Computed values

BLYP gives the (11-20) surface of BaPd2Ge (space group P63/mmc) (10.9 Å film) (remark: doubtful) a density of states within about 0.2 eV of the Fermi level of 0.651 states/eV per atom. HSE gives Rh4Ni (space group I4/mmm) a density of states within about 0.2 eV of the Fermi level of 0.823 states/eV per atom. BEEF-vdW predicts that a (110) slab of RhCoNiAl3 (space group P4mm) (8.2 Å film) has a density of states within about 0.2 eV of the Fermi level of 0.458 states/eV per atom, a spin polarisation near the Fermi level of -3.22 % and a largest spin moment on one atom of 0.330 μB. LDA predicts that a film, in (100) orientation, of YMnSiN (about 7 Å thick (on the ordered crystal's own axes), with Fe for the outermost Mn) has a density of states within about 0.2 eV of the Fermi level of 0.504 states/eV per atom, a spin polarisation near the Fermi level of -25.74 % and a largest spin moment on one atom of 1.895 μB. LDA gives the (100) surface of Sn5Se5S (space group C2/m) (12.2 Å film) a density of states within about 0.2 eV of the Fermi level of 0.624 states/eV per atom. LDA predicts that Hf2Ni3CuAl2 (space group P3m1) has a density of states within about 0.2 eV of the Fermi level of 0.486 states/eV per atom. r²SCAN gives the (100) surface of TaNi5 (space group Cmmm) (7.2 Å film) a density of states within about 0.2 eV of the Fermi level of 0.865 states/eV per atom. r²SCAN gives a (0001) slab of Rh3Al4 (space group R-3m) (20.2 Å film) a density of states within about 0.2 eV of the Fermi level of 0.439 states/eV per atom. MS-B86bl predicts that Sr2P (space group R-3m) has a density of states within about 0.2 eV of the Fermi level of 0.467 states/eV per atom and a mean Fermi velocity of 3.747 10⁵ m/s. r²SCAN predicts that FeCN2 (space group P63/mmc) (remark: not the ground state; doubtful: the run may have ended in a false, metastable or unconverged electronic or spin state) has a density of states within about 0.2 eV of the Fermi level of 0.367 states/eV per atom and a spin polarisation near the Fermi level of -100 %. HSE06+D3(BJ) gives Pt3Se4Te2 (space group Cm) a density of states within about 0.2 eV of the Fermi level of 0.199 states/eV per atom. TASK gives a (11-20) slab of Ag3Al4 (space group R-3m) (5.9 Å film) (remark: doubtful: the cells may differ in a second way, such as a distortion that only some of them made, so their differences needn't come from the stated change) a density of states within about 0.2 eV of the Fermi level of 0.205 states/eV per atom. r²SCAN gives the (001) surface of ZrPdSb (space group Pnma) (15.8 Å film) a density of states within about 0.2 eV of the Fermi level of 0.532 states/eV per atom. GGA-PBEsol gives a (10-10) slab of TaWN (space group P31m) (13.5 Å film) a density of states within about 0.2 eV of the Fermi level of 0.580 states/eV per atom. HSE gives a film, in (010) orientation, of NiCu2Al2 (about 7 Å thick ({001} on the underlying tetragonal axes)) (remark: doubtful) a density of states within about 0.2 eV of the Fermi level of 0.248 states/eV per atom. HSE gives the (001) surface of Fe2Al (space group I41/amd) (11.2 Å film) a density of states within about 0.2 eV of the Fermi level of 0.327 states/eV per atom, a spin polarisation near the Fermi level of -13.88 % and a largest spin moment on one atom of 2.972 μB. TM predicts that a (100) slab of Zr3Ta2C5 (space group C2/m) (9.3 Å film) has a density of states within about 0.2 eV of the Fermi level of 0.557 states/eV per atom. GGA-PBEsol gives a (110) slab of TiTaWRu (space group P4mm) (4.4 Å film) a density of states within about 0.2 eV of the Fermi level of 1.234 states/eV per atom. r²SCAN predicts that a (11-20) slab of Ti4GaGeN2 (space group P-6m2) (7.5 Å film) has a density of states within about 0.2 eV of the Fermi level of 0.547 states/eV per atom. GGA-PBEsol gives the (110) surface of MnCo4Al5 (space group P4/mmm) (6.0 Å film) a density of states within about 0.2 eV of the Fermi level of 0.774 states/eV per atom, a spin polarisation near the Fermi level of -9.93 % and a largest spin moment on one atom of 3.011 μB. optB86b-vdW gives the (110) surface of Ti2NbPd (space group P4/mmm) (11.2 Å film) a density of states within about 0.2 eV of the Fermi level of 1.353 states/eV per atom. r²SCAN predicts that the (100) surface of Au8Ga3Sn2 (space group C2/m) (13.4 Å film) (remark: doubtful) has a density of states within about 0.2 eV of the Fermi level of 0.382 states/eV per atom. r²SCAN+SOC gives TiPdAl (space group P63/mmc) a density of states within about 0.2 eV of the Fermi level of 0.704 states/eV per atom. HSE gives a (10-11) slab of Ta12Cr (space group R-3m) (4.6 Å film) a density of states within about 0.2 eV of the Fermi level of 0.847 states/eV per atom.